Computed values

Q: What does HSE06 hybrid DFT give for copper at the zirconium position in monoclinic ZrO2 (remark: a further charge may be stable; this method missed its lab check)?
A: The most positive stable charge state is 2 e.

Q: What does r2SCAN with HSE06 band edges give for tungsten at the zinc position in tetragonal Zn2SnO4 (P4122) (on the 4a site with 6 O neighbours at a mean 2.13 Å) (remark: a lower state may be missing; a further charge may be stable)?
A: The most positive stable charge state is 4 e and the lower limit of the stable charge states is 1 e.

Q: What does r2SCAN with HSE06 band edges give for gadolinium at the zinc position in cubic MgZn3Se4 (P-43m) (an ordered alloy) (remark: this method missed its lab check)?
A: The most positive stable charge state is 1 e and the lower limit of the stable charge states is 0.00 e.

Q: What does r2SCAN with HSE06 band edges give for rhodium at the zinc position in zinc blende ZnS (remark: a charge may not be stable)?
A: The most positive stable charge state is 2 e.

Task: estimate the HSE06 hybrid DFT result for palladium at the germanium position in rutile GeO2 (P42/mnm).
Answer: most positive stable charge state 0.00 e and lower limit of the stable charge states -1 e

Task: estimate the HSE06 hybrid DFT result for lead at the arsenic position in monoclinic As2Se3 (C2/m) (on the 4i site with 3 Se neighbours at a mean 2.47 Å) (remark: this method missed its lab check).
Answer: most positive stable charge state 0.00 e and lower limit of the stable charge states -1 e

Task: estimate the HSE06 hybrid DFT result for potassium at the hafnium position in HfZrO4 (P21) (an ordered alloy) (remark: a charge may not be stable; a further charge may be stable).
Answer: most positive stable charge state 2 e

Q: What does r2SCAN+rVV10 with HSE06 band edges give for bismuth at the indium position in zinc blende InSb (remark: a lower state may be missing; a further charge may be stable; this method missed its lab check)?
A: The most positive stable charge state is 1 e.

Q: What does r2SCAN with HSE06 band edges give for vanadium at the boron position in monoclinic Al7BN8 (Cm) (an ordered alloy) (remark: this method missed its lab check)?
A: The most positive stable charge state is 2 e and the lower limit of the stable charge states is -1 e.

Task: estimate the r2SCAN with HSE06 band edges result for manganese at the aluminum position in cubic AlP (remark: this method missed its lab check).
Answer: most positive stable charge state 1 e and lower limit of the stable charge states -1 e

Q: What does HSE06 hybrid DFT give for Se on Sb's site in Al4Sb3As (P-43m) (an ordered alloy) (remark: this method missed its lab check)?
A: The most positive stable charge state is 1 e and the lower limit of the stable charge states is 0.00 e.

Task: estimate the DD-RSH-CAM result for iridium at the gallium position in cubic Ga3AlP4 (P-43m) (an ordered alloy) (remark: a charge may not be stable).
Answer: most positive stable charge state 2 e and lower limit of the stable charge states -2 e

Q: What does r2SCAN+rVV10 with HSE06 band edges give for gold at the molybdenum position in 3R-MoS2 (R3m)?
A: The most positive stable charge state is 1 e.

Task: estimate the r2SCAN+rVV10 with HSE06 band edges result for Ta on Cd's site in zinc-blende CdTe (F-43m) (remark: a charge may not be stable; a further charge may be stable).
Answer: most positive stable charge state 3 e

Q: What does r2SCAN with HSE06 band edges give for rhenium at the zirconium position in rhombohedral Pb2ZrTiO6 (R3m)?
A: The most positive stable charge state is 3 e and the lower limit of the stable charge states is -3 e.

Q: What does DD-RSH-CAM give for vanadium at the aluminum position in CuAu-ordered GaAlAs2 (P-4m2) (an ordered alloy) (remark: this method missed its lab check)?
A: The most positive stable charge state is 0.00 e and the lower limit of the stable charge states is -1 e.

Q: What does r2SCAN+rVV10 with HSE06 band edges give for Pd on Cd's site in wurtzite CdS (P63mc)?
A: The most positive stable charge state is 1 e and the lower limit of the stable charge states is -1 e.

Task: estimate the HSE06 hybrid DFT result for boron at the selenium position in rhombohedral Bi2Se3 (R-3m) (on the 3a site with 6 Bi neighbours at a mean 3.07 Å) (remark: a further charge may be stable; this method missed its lab check).
Answer: most positive stable charge state 5 e

Task: estimate the HSE06 hybrid DFT result for manganese at the strontium position in Aurivillius-phase SrBi2Ta2O9 (Cmc21) (remark: the carriers may be the host's own; a charge may not be stable; this method missed its lab check).
Answer: most positive stable charge state 5 e

Task: estimate the HSE06 hybrid DFT result for a potassium interstitial defect in galena (PbS) (Fm-3m) (remark: a lower state may be missing; this method missed its lab check).
Answer: most positive stable charge state 1 e and lower limit of the stable charge states 0.00 e

Task: estimate the HSE06 hybrid DFT result for a palladium interstitial defect in YAG (Y3Al5O12) (remark: a lower state may be missing; a further charge may be stable; the carriers may be the host's own; a charge may not be stable; this method missed its lab check).
Answer: most positive stable charge state 4 e

Q: What does r2SCAN with HSE06 band edges give for zinc at the aluminum position in tetragonal InAlP2 (P-4m2) (remark: this method missed its lab check)?
A: The most positive stable charge state is 0.00 e and the lower limit of the stable charge states is -1 e.

Q: What does DD-RSH-CAM give for potassium at the cadmium position in cubic Mg3CdTe4 (P-43m) (an ordered alloy) (remark: a charge may not be stable; a lower state may be missing; a further charge may be stable; this method missed its lab check)?
A: The most positive stable charge state is 2 e.

Q: What does DD-RSH-CAM give for strontium at the gallium position in cubic GaAl3P4 (P-43m) (an ordered alloy) (remark: this method missed its lab check)?
A: The most positive stable charge state is 1 e and the lower limit of the stable charge states is -1 e.